Computed values

In the lab, Ba2LaNbO6 (Fm-3m) shows a = 8.592 Å (cubic). According to PBE, Ba2LaNbO6 (Fm-3m, No. 225) has a crystallographic density Dx of 6.001 g/cm³, a mean nearest-neighbour distance of 2.259 Å, a lattice constant a of 8.737 Å and an average distance from the La site to its 6 nearest neighbors of 2.364 Å.

At the PBEsol level, Mn2FeNi (P4/mmm, No. 123) (-0.75% (100) biaxial strain) shows a density of electronic states g(E) within roughly 0.2 eV on either side of the Fermi level of 0.996 states/eV per atom, an avg. Fermi velocity vF of 2.346 10⁵ m/s, a spin polarisation of the electronic states near the Fermi level of 28.47 %, a maximum atom-resolved spin moment of 2.776 μ_B, an E(ε) − E(0) of 0.741 meV per atom and a mean biaxial stress (tension positive) of -1.149 GPa.

According to PBEsol, Sc2GaAlO6 (P-6m2, No. 187) (-1.6% uniaxial deformation along [0001]) has an atomic volume of 11 Å3/atom.

According to PBEsol, a two-dimensional crystal of TaS2 has a lowest zone-center optical phonon frequency (negative if imaginary) of 227.4 1/cm.

At the MACE-MPA-0 (machine-learned potential) level, BTaSi2 (R3m, No. 160) (8 GPa) (remark: doubtful: it relaxed to a cell whose proportions differ from the given one's by over 8%) shows an atomic volume of 13 Å3/atom.

According to LDA, NiCu4 (C2/m, No. 12) (-1% (100) biaxial strain) has an atomic volume of 11 Å3/atom.

According to LDA (VWN), a two-dimensional crystal of FeBr2 (biaxially strained in plane by +2%) has a density of electronic states g(E) within roughly 0.2 eV on either side of the Fermi level of 1.054 states/eV per atom, a spin polarisation of the electronic states near the Fermi level of -100 % and a maximum atom-resolved spin moment of 3.441 μ_B.

Experimentally, Sb2S3 (Pnma) has a bulk modulus of 26.9 GPa. At the LDA level, Sb2S3 (R-3m, No. 166) shows a B0 of 51 GPa.